Simulation summary

At the r2SCAN ΔSCF level, selenium at the carbon position in 4H-silicon carbide (P6_3mc, No. 186) (4H polytype, charge +2, on the C site with 4 Si at 1.89 Å, atom: Si with 3 C at 1.83 Å and 1 Se at 2.26 Å, 2.3 Å from the defect) (remark: such values missed their lab check; the frozen core may make Si's shifts 10 to 20% too large) shows a silicon 2p core-electron binding energy minus its value at the same site in the defect-free lattice of 1.34 eV, a ΔEB(Si 2p) relative to the perfect-crystal Si site average of 1.32 eV, an initial-state Si 2p binding-energy shift with respect to the corresponding site in the pristine crystal of 1.37 eV and a ΔEB(Si 2p) due to final-state effects (vs. the same site in the pristine host) of -0.03 eV.
According to HSE06 ΔSCF, a Si atom (bonded to 4 Si at 2.33 to 2.37 Å; 3.3 Å from the defect's centre; 7.0 Å into the Si from the interface) at interstitial H (charge +1; 9.0 Å into the Si from the interface) in a stack of Si(111) with an overlayer of SiO2 (remark: atoms' shifts narrowly missed their lab check; one small model of the interface; the frozen core made Si's shifts 12% too large in test molecules) has an EB(Si 2p, with defect) − EB(Si 2p, same atom without defect) of 0.48 eV.
According to HSE06 ΔSCF, a Si atom (bonded to 3 Si at 2.36 Å and 1 Ge at 2.40 Å; 4.1 Å from the defect's centre; 7.6 Å into the Si0.75Ge0.25 from the interface) at interstitial H (charge +1; 8.2 Å into the Si0.75Ge0.25 from the interface) in a stack of epitaxial Si on Si0.75Ge0.25(001) strained to the substrate lattice (remark: atoms' shifts narrowly missed their lab check; one small model of the interface; the frozen core made Si's shifts 12% too large in test molecules) has a ΔBE(Si 2p) vs. the interior average of defect-free Si0.75Ge0.25 of 0.29 eV.
At the r2SCAN ΔSCF on HSE06 geometries level, a Si atom (bonded to 3 O at 1.63 Å and 1 Si at 2.39 Å; 1.4 Å from the defect's centre; 3.3 Å into the amorphous SiO2 from the interface) at an O vacancy (charge 0; 3.0 Å into the amorphous SiO2 from the interface) in a stack of o-phase Hf0.5Zr0.5O2(100) on an amorphous SiO2 layer (remark: atoms' shifts narrowly missed their lab check; one small model of the interface; the alloy is an ordered stand-in; the frozen core made Si's shifts 12% too large in test molecules) shows a Si 2p chemical shift from the average binding energy in the bulk-like region of the amorphous SiO2 in the absence of the defect of -0.90 eV.
At the HSE06 ΔSCF level, a Si atom (bonded to 3 O at 1.62 to 1.66 Å and 1 Si at 2.49 Å; 1.5 Å from the defect's centre; 0.5 Å into the amorphous SiO2 from the SiO2/Hf0.5Zr0.5O2 interface nearest the channel's lower face) at an O vacancy (charge 0; 1.7 Å into the amorphous SiO2 from the SiO2/Hf0.5Zr0.5O2 interface nearest the channel's lower face) in a stack of Hf0.5Zr0.5O2/SiO2 gate stack on Si(001) (remark: atoms' shifts narrowly missed their lab check; one small model of the interface; the frozen core made Si's shifts 12% too large in test molecules) shows an EB(Si 2p, with defect) − EB(Si 2p, same atom without defect) of -0.78 eV.
According to PBEsol ΔSCF on HSE06 geometries, a Si atom (bonded to 2 O at 1.61 to 1.89 Å, 1 S at 2.06 Å and 1 Si at 2.35 Å; bonded to the added S; at the Si0.75Ge0.25/SiO2 interface at the channel's upper face) at a Si dangling bond (backed by one Ge, one O and one Si) with added S (charge +1; at the Si0.75Ge0.25/SiO2 interface at the channel's upper face) in a stack of HfO2/SiO2/Si0.75Ge0.25(001) (channel strained to Si) (remark: atoms' shifts narrowly missed their lab check; one small model of the interface; the alloy is an ordered stand-in; the defect has rebonded away from its first site; the frozen core made Si's shifts 12% too large in test molecules) has an EB(Si 2p, with defect) − EB(Si 2p, same atom without defect) of 1.55 eV, a Si 2p core-level shift in the initial-state approximation, with respect to the same atom in the absence of the defect of 1.72 eV and a final-state contribution to the Si 2p core-level shift relative to the same atom without the defect of -0.17 eV.
According to PBEsol ΔSCF on HSE06 geometries, a Si atom (bonded to 4 N at 1.71 to 1.87 Å; 1.9 Å from the defect's centre; 1.2 Å into the amorphous Si3N4 from the interface at the N face (000-1) of Al0.25Ga0.75N) at an N dangling bond (backed by two Ga and one Al) (charge -1; 0.7 Å into the Al0.25Ga0.75N from the interface at the N face (000-1) of Al0.25Ga0.75N) in a stack of Al0.25Ga0.75N with Si3N4 films on its polar faces (remark: atoms' shifts narrowly missed their lab check; one small model of the interface; the defect has rebonded away from its first site; the frozen core made Si's shifts 12% too large in test molecules) has an EB(Si 2p, with defect) − EB(Si 2p, same atom without defect) of -0.43 eV, a Si 2p core-level shift in the initial-state approximation, with respect to the same atom in the absence of the defect of -0.36 eV and a final-state contribution to the Si 2p core-level shift relative to the same atom without the defect of -0.07 eV.
At the PBEsol ΔSCF on HSE06 geometries level, a Si atom (bonded to 1 O at 1.66 Å, 1 Ge at 2.32 Å and 2 Si at 2.32 to 2.61 Å; 1.4 Å from the defect's centre; 0.9 Å into the Si0.5Ge0.5 from the interface) at an O vacancy (charge 0; 0.4 Å into the Si0.5Ge0.5 from the interface) in a stack of SiO2/strained-Si0.5Ge0.5(001) (in-plane lattice constant of Si) (remark: atoms' shifts narrowly missed their lab check; one small model of the interface; the alloy is an ordered stand-in; the frozen core made Si's shifts 12% too large in test molecules) shows a ΔBE(Si 2p) vs. the interior average of defect-free Si0.5Ge0.5 of 0.77 eV, an initial-state Si 2p CLS vs. the mean line of the defect-free Si0.5Ge0.5 interior of 0.55 eV and a final-state contribution to the Si 2p binding-energy shift relative to the mean line inside defect-free Si0.5Ge0.5 of 0.22 eV.
According to r2SCAN ΔSCF on HSE06 geometries, a Si atom (bonded to 2 N at 1.74 to 1.76 Å and 2 Si at 2.29 to 2.43 Å; 1.0 Å from the defect's centre; 2.6 Å into the amorphous Si2N2O from the interface) at an N vacancy (charge -1; 3.2 Å into the amorphous Si2N2O from the interface) in a stack of Si(001) with an overlayer of Si2N2O (remark: atoms' shifts narrowly missed their lab check; one small model of the interface; the frozen core made Si's shifts 12% too large in test molecules) has an EB(Si 2p, with defect) − EB(Si 2p, same atom without defect) of -1.43 eV.
At the HSE06 ΔSCF level, a Si atom (bonded to 2 O at 1.59 to 1.67 Å, 1 C at 2.02 Å and 1 Si at 2.63 Å; 1.4 Å from the defect's centre; 1.5 Å into the amorphous SiO2 from the interface at the C face (000-1) of 4H-SiC) at an O vacancy (charge 0; 2.5 Å into the amorphous SiO2 from the interface at the C face (000-1) of 4H-SiC) in a stack of SiO2 on the polar faces of 4H-SiC (remark: atoms' shifts narrowly missed their lab check; one small model of the interface; the frozen core made Si's shifts 12% too large in test molecules; includes this model's interface dipole) shows a ΔBE(Si 2p) vs. the interior average of defect-free 4H-SiC of 1.48 eV.
At the r2SCAN ΔSCF on HSE06 geometries level, a Si atom (bonded to 1 H at 1.50 Å and 3 Si at 2.32 to 2.36 Å; 4.6 Å from the defect's centre; 0.9 Å into the Si from the interface) at interstitial H (charge +1; 1.3 Å into the Si from the interface) in a stack of Si(001) with an overlayer of Si4O5N2 (remark: atoms' shifts narrowly missed their lab check; one small model of the interface; the frozen core made Si's shifts 12% too large in test molecules) shows a Si 2p binding energy minus its mean over interior atoms of the silicon without the defect of 0.24 eV.
At the PBEsol ΔSCF on HSE06 geometries level, a Si atom (bonded to 1 H at 1.60 Å, 2 O at 1.67 to 1.75 Å and 2 Si at 2.32 to 2.38 Å; bonded to the added H; 0.5 Å into the Si from the Si/SiO2 interface at the channel's upper face) at interstitial H (charge -1; 0.9 Å into the Si from the Si/SiO2 interface at the channel's upper face) in a stack of HfO2/SiO2 gate stack on Si(001) (remark: atoms' shifts narrowly missed their lab check; one small model of the interface; the frozen core made Si's shifts 12% too large in test molecules) shows an EB(Si 2p, with defect) − EB(Si 2p, same atom without defect) of -1.03 eV, a Si 2p core-level shift in the initial-state approximation, with respect to the same atom in the absence of the defect of -0.90 eV and a final-state contribution to the Si 2p core-level shift relative to the same atom without the defect of -0.13 eV.
At the LAK ΔSCF on r2SCAN geometries level, a Si atom (bonded to 3 O at 1.63 to 1.65 Å and 1 N at 1.69 Å; bonded to the added N; 2.9 Å into the amorphous SiO2 from the electrode's outer plane) at interstitial N (2.0 Å into the amorphous SiO2 from the electrode's outer plane) in a stack of TaN(001)/a-SiO2/TaN(001) MIM structure with 4.0 added oxygen atoms per nm² (remark: atoms' shifts narrowly missed their lab check; one small model of the interface; atoms move off their sites; the frozen core made Si's shifts 12% too large in test molecules) shows an EB(Si 2p, with defect) − EB(Si 2p, same atom without defect) of -1.01 eV.
At the LAK ΔSCF on r2SCAN geometries level, a Si atom (bonded to 3 O at 1.61 to 1.67 Å and 1 Si at 2.51 Å; 1.2 Å from the defect's centre; 3.5 Å into the amorphous SiO2 from the electrode's outer plane) at an O vacancy (3.8 Å into the amorphous SiO2 from the electrode's outer plane) in a stack of amorphous SiO2 sandwiched between Ru(0001) electrodes with 1.1 additional O atoms/nm² (remark: atoms' shifts narrowly missed their lab check; one small model of the interface; the shift's zero is unsure by a few tenths of an eV; the frozen core made Si's shifts 12% too large in test molecules) shows a Si 2p core-level shift relative to the mean binding energy 3 to 5.5 Å from the metal in defect-free amorphous SiO2 of -1.68 eV.
According to HSE06 ΔSCF, a Si atom (bonded to 3 O at 1.62 to 1.64 Å and 1 Si at 2.41 Å; 1.2 Å from the defect's centre; 4.0 Å into the amorphous SiO2 from the interface) at an O vacancy (charge 0; 3.4 Å into the amorphous SiO2 from the interface) in a stack of SiO2/strained-Si0.75Ge0.25(110) (in-plane lattice constant of Si) (remark: atoms' shifts narrowly missed their lab check; one small model of the interface; the frozen core made Si's shifts 12% too large in test molecules; includes this model's interface dipole) has a ΔBE(Si 2p) vs. the interior average of defect-free Si0.75Ge0.25 of 3.31 eV.
At the r2SCAN ΔSCF level, silicon at the germanium position complexed with yttrium at the germanium position in α-quartz germania (charge -1, atom: Si with 4 O at 1.58 to 1.65 Å, part of the defect) (remark: such values missed their lab check; the frozen core may make Si's shifts 10 to 20% too large) shows a Si 2p core-level shift with respect to Si_Ge in the 0 charge state of -1.19 eV, an initial-state component of the Si 2p XPS chemical shift, referenced to silicon substituting for germanium in the 0 charge state of -1.16 eV and a final-state component of the Si 2p CLS (vs. Si_Ge with q = 0) of -0.03 eV.
According to PBEsol ΔSCF on r2SCAN geometries, Si on Al's site next to Te on As's site in zinc-blende AlAs (F-43m) (charge 0, atom: Si with 3 As at 2.41 Å and 3 Al at 2.93 to 2.94 Å, part of the defect) (remark: such values missed their lab check; one k-point can split like atoms by about 0.3 eV; the frozen core may make Si's shifts 10 to 20% too large) has a Si 2p core-level shift with respect to Si_Al in the +1 charge state of -1.41 eV.
According to HSE06 ΔSCF, a Si atom (bonded to 1 P at 2.33 Å and 3 Si at 2.37 to 2.42 Å; bonded to the added P; 1.6 Å into the Si from the interface) at a Si dangling bond (backed by two Si and one O) with P in place of the Si (charge 0; 0.4 Å into the Si from the interface) in a stack of Si(001) with an overlayer of HfO2 (remark: atoms' shifts narrowly missed their lab check; one small model of the interface; the frozen core made Si's shifts 12% too large in test molecules) has a Si 2p binding energy minus its mean over interior atoms of the silicon without the defect of 0.29 eV.
According to r2SCAN ΔSCF on HSE06 geometries, a Si atom (bonded to 3 N at 1.76 to 1.85 Å and 1 Si at 2.58 Å; 1.7 Å from the defect's centre; 4.5 Å into the amorphous Si3N4 from the interface at the Ga face (0001) of GaN) at an N vacancy (charge -1; 3.4 Å into the amorphous Si3N4 from the interface at the Ga face (0001) of GaN) in a stack of Si3N4 on the polar faces of GaN (remark: atoms' shifts narrowly missed their lab check; one small model of the interface; the frozen core made Si's shifts 12% too large in test molecules) has an EB(Si 2p, with defect) − EB(Si 2p, same atom without defect) of -1.93 eV.
At the HSE06 ΔSCF level, a Si atom (bonded to 4 N at 1.69 to 1.90 Å; 3.3 Å from the defect's centre; 1.4 Å into the amorphous Si3N4 from the interface) at an N vacancy (charge +1; 1.2 Å into the amorphous Si3N4 from the interface) in a stack of Si3N4 on Si(111) (remark: atoms' shifts narrowly missed their lab check; one small model of the interface; atoms move off their sites; the frozen core made Si's shifts 12% too large in test molecules; includes this model's interface dipole) shows a Si 2p binding energy minus its mean over interior atoms of the silicon without the defect of 3.44 eV.
At the PBEsol ΔSCF on HSE06 geometries level, a Si atom (bonded to 1 H at 1.44 Å and 3 O at 1.60 to 1.64 Å; bonded to the added H; 3.0 Å into the amorphous SiO2 from the interface) at interstitial H (charge -1; 2.5 Å into the amorphous SiO2 from the interface) in a stack of amorphous SiO2 with an amorphous ZrO2 overlayer (remark: atoms' shifts narrowly missed their lab check; one small model of the interface; the frozen core made Si's shifts 12% too large in test molecules; not converged with the cell's size) shows an EB(Si 2p, with defect) − EB(Si 2p, same atom without defect) of -0.81 eV and a Si 2p core-level shift in the initial-state approximation, with respect to the same atom in the absence of the defect of -0.90 eV.